Formula, Symmetry, Theory, Nearest-neighbour Co–In distance [Å], Nearest-neighbour Nb–Co distance [Å], Nearest-neighbour Nb–Ru distance [Å]
NbCoRuIn, F-43m, r2SCAN, 2.72, 2.72, 2.72